[hybrid DFT (HSE06)] tetragonal Tl3InSe4 [No. 121]: computed least direct gap = 1.12 eV
[DFT (r2SCAN)] TeO2 [P-421m]: bulk modulus = 33 GPa [experimental value: TeO2 (tetragonal, P41212): bulk modulus = 44.4 GPa]
[r2SCAN+U] tetragonal Cs2TlCu3O3 [No. 82]: bulk modulus = 19 GPa
[hybrid DFT (HSE06)] orthorhombic CaCuVO4(OH) [No. 19]: computed band gap = 3.66 eV
[DFT (r2SCAN)] rhombohedral Re4Al3 [No. 148]: magnetic moment = 0.00 μB/atom
[DFT (r2SCAN)] Nb2CAs MAX phase, spin-orbit: if heavy: resistivity at 300 K of a square wire 8 nm wide in r2SCAN, with any correction for spin-orbit coupling = 25.8 μΩ cm
[DFT (r2SCAN)] monoclinic TaBP2O9 [No. 9]: formation energy = -2.62 eV/atom
[r2SCAN+rVV10] rhombohedral Rb7Na3Er4(IO3)F21 [No. 160]: formation energy = -3.38 eV/atom
[DFT (r2SCAN)] Th3P4-type Ti3N4 [I-43d]: density = 5.19 g/cm³, energy above competing phases = 230 meV/atom, cohesive energy = 6.22 eV/atom
[Boltzmann equation in r2SCAN] Be2PoTe [I-42d], temperature: 300: mean lattice thermal conductivity in r2SCAN at 300 K = 28.3 W/(m K), lattice thermal conductivity in its worst direction at 300 K by the Boltzmann equation in r2SCAN = 28.25 W/(m K), ratio of the best direction's lattice thermal conductivity to the worst's at 300 K by the Boltzmann equation in r2SCAN = 1.00, mean width of the phonons, as a share of their frequency, at 300 K by the Boltzmann equation in r2SCAN = 0.40 %, share of the lattice thermal conductivity that is tunnelling between modes at 300 K by the Boltzmann equation in r2SCAN = 1.00 %
[DD-r2SCANH with spin-orbit coupling] trigonal CsYP2Se6 [No. 149]: excess of the least direct gap over the band gap by DD-r2SCANH = 0.18 eV
[r2SCAN+rVV10] orthorhombic K4Sr28Sn11Bi28 [No. 16]: lattice thermal conductivity along a at 300 K by the Boltzmann equation in r2SCAN = 0.33 W/(m K), lattice thermal conductivity along b at 300 K by the Boltzmann equation in r2SCAN = 0.26 W/(m K), lattice thermal conductivity along c at 300 K by the Boltzmann equation in r2SCAN = 0.27 W/(m K), free path beyond which half of the heat is carried at 300 K by the Boltzmann equation in r2SCAN = 15.4 nm, mean lattice thermal conductivity with one isotope of each element at 300 K by the Boltzmann equation in r2SCAN = 0.29 W/(m K), share of the heat-carrying phonons' scattering that is by four-phonon collisions at 300 K by the Boltzmann equation in r2SCAN = 7.5 %
[strained cells' levels (r2SCAN, without spin-orbit coupling)] monoclinic Cd2AsP [No. 14], temperature: 900, bands: hse06, carriers: electrons, doping: 19: electrons' deformation potential = 2.9 eV
[DFT (r2SCAN)] chalcopyrite CdSiAs2, (103) slab: surface energy = 0.76 J/m2
[hybrid DFT (HSE06)] tetragonal ZnAu2GeS4 [No. 81], temperature: 300: lattice thermal conductivity along c at 300 K by the Boltzmann equation in HSE06 = 6.58 W/(m K)
[DFT (r2SCAN)] trigonal Pt2TiO6 [No. 162]: shear modulus = 114 GPa, Young's modulus = 296 GPa
[Boltzmann equation in r2SCAN] trigonal CsRb3Ir4Ta4O24 [No. 149]: mean width of the phonons, as a share of their frequency, in r2SCAN at 300 K = 3.4 %
[Boltzmann equation in PBEsol] cubic NiO, temperature: 300, grain: 20 (remark: without scattering by spins): mean lattice thermal conductivity at 300 K by the Boltzmann equation in PBEsol = 17.43 W/(m K), lattice thermal conductivity in its worst direction at 300 K by the Boltzmann equation in PBEsol = 17.43 W/(m K), ratio of the best direction's lattice thermal conductivity to the worst's at 300 K by the Boltzmann equation in PBEsol = 1.00, mean lattice thermal conductivity in grains of 20 nm at 300 K by the Boltzmann equation in PBEsol = 9.58 W/(m K) [experimental value: thermal conductivity = 0.4 W/(cm K) (273 K)]
[hybrid DFT (HSE06)] wurtzite AlSb [No. 186]: computed band gap = 1.59 eV [experimental value: AlSb (sphalerite, F-43m): band gap = 1.58 eV (300 K, indirect)]
[DFT (r2SCAN)] rhombohedral CdAl4As4S [No. 160], (11-20) slab: surface energy = 0.76 J/m2
[DFT (r2SCAN)] monoclinic Lu2Sc2SiBiTe2 [No. 12]: volume = 26.0 Å³/atom
[DFT (r2SCAN)] HoScRu2B4 [Pmn21]: logarithmic mean energy of the phonons that couple in r2SCAN = 27.1 meV, London penetration depth without defects in r2SCAN = 150 nm, coherence length without defects in r2SCAN = 5 nm, spread of the superconducting gap over the Fermi surface in r2SCAN = 41 %, product of λ and the phonons' mean square energy in r2SCAN = 1566 meV², thermodynamic critical field at 0 K = 318 mT
[r2SCAN+rVV10] orthorhombic Rb2AgInSb2 [No. 72]: shear modulus = 10 GPa, Young's modulus = 27 GPa
[r2SCAN, from the elastic constants] orthorhombic Mo2O3(PO4)2 [No. 42]: longitudinal sound speed of a polycrystal = 6.33 km/s, shear sound speed of a polycrystal = 2.89 km/s, Debye temperature from the elastic constants = 369 K